Q: What does DFT (r2SCAN) give for an In atom (bonded to 5 O; 3.20 Å from the defect) at an O vacancy holding two H (charge 0; as two H on metals; the missing O was bonded to 1 In and 3 Zn; nearest metals Zn at 1.8 Å, In at 1.8 Å, Zn at 2.2 Å, Zn at 2.7 Å and In at 3.2 Å) in amorphous In-Zn-O with In:Zn = 1:2 (remark: such values missed their lab check, which had only other elements; a learned potential made the glass)?
A: The ¹¹⁵In C_Q is 266 MHz and the asymmetry η_Q of the quadrupole coupling tensor is 0.62.

Task: estimate the HSE06 on r2SCAN geometries result for an In atom (bonded to 5 O; to 6 O without the defect; 2.23 Å from the defect) at an O vacancy (charge +2; the missing O was bonded to 3 In and 1 Ga; nearest metals In at 2.2 Å, Ga at 2.2 Å, In at 2.3 Å, In at 2.5 Å and In at 3.3 Å) in amorphous In-Ga-O with In:Ga = 3:1 (remark: such values missed their lab check, which had only other elements; a learned potential made the glass; the structure isn't a minimum in HSE06).
Answer: ¹¹⁵In C_Q 338 MHz

Q: What does HSE06 on r2SCAN geometries give for an In atom (bonded to 5 O at 2.10 to 2.14 Å) in amorphous In-Zn-O with In:Zn = 5:1 (defect-free, quenched sample 7) (remark: such values missed their lab check, which had only other elements; a learned potential made the glass)?
A: The ¹¹⁵In C_Q is 296 MHz.

Task: estimate the HSE06 on r2SCAN geometries result for an In atom (bonded to 6 O at 2.12 to 2.57 Å) in amorphous In-Ga-O with In:Ga = 2:1 (defect-free, quenched sample 4) (remark: such values missed their lab check, which had only other elements; a learned potential made the glass).
Answer: ¹¹⁵In C_Q 196 MHz

Q: What does DFT (r2SCAN) give for an In atom (bonded to 5 O and 1 H; to 5 O without the defect; 1.92 Å from the defect) at an O vacancy with one H 4.1 Å away (charge -1; as H on metal; the missing O was bonded to 2 In and 2 Zn; the metals nearest to the vacant site are Zn at 1.6 Å, In at 1.8 Å, In at 2.5 Å, In at 3.1 Å and Zn at 3.3 Å) in amorphous In-Zn oxide (In:Zn = 1:1) (remark: such values missed their lab check, which had only other elements; a learned potential made the glass; metals trap two of the electrons, and in HSE06 such forms are almost never as stable as charge +1)?
A: The ¹¹⁵In C_Q is -195 MHz and the asymmetry η_Q of the quadrupole coupling tensor is 0.15.

Q: What does LAK on r2SCAN geometries give for an In atom (bonded to 5 O; 2.65 Å from the defect) at interstitial H (charge +1; as a hydroxyl; nearest metals Ga at 2.4 Å, Ga at 2.5 Å, In at 2.7 Å, Ga at 2.9 Å and Ga at 3.0 Å) in a-InGaZnO (In:Ga:Zn = 2:3:1) (remark: such values missed their lab check, which had only other elements; a learned potential made the glass)?
A: The ¹¹⁵In C_Q is 251 MHz.

Task: estimate the DFT (r2SCAN) result for an In atom (with a share of the trapped electrons; neighbours O at 2.11, 2.18 and 2.20 Å; nearest metal In at 2.77 Å; 2.84 Å from the defect) at interstitial H (charge -1; as a hydroxyl; nearest metals Ga at 2.5 Å, Ga at 2.5 Å, In at 2.6 Å, In at 2.7 Å and In at 2.8 Å) in a-InGaZnO (In:Ga:Zn = 4:1:1) (remark: such values missed their lab check, which had only other elements; a learned potential made the glass; the structure isn't a minimum in HSE06; metals trap two of the electrons, and in HSE06 such forms are almost never as stable as charge +1).
Answer: ¹¹⁵In C_Q 291 MHz and asymmetry η_Q of the quadrupole coupling tensor 0.37

Task: estimate the LAK on r2SCAN geometries result for an In atom (bonded to 5 O; 3.58 Å from the defect) at an O vacancy with one H 3.3 Å away (charge -1; as H on metal; the missing O was bonded to 2 Ga and 1 Zn; the metals nearest to the vacant site are Ga at 1.6 Å, In at 2.0 Å, Ga at 2.2 Å, Zn at 3.3 Å and In at 3.7 Å) in a-InGaZnO (In:Ga:Zn = 10:1:1) (remark: such values missed their lab check, which had only other elements; a learned potential made the glass; it may ionize in a larger cell; metals trap two of the electrons, and in HSE06 such forms are almost never as stable as charge +1; includes a lasting rearrangement of the glass).
Answer: ¹¹⁵In C_Q 89 MHz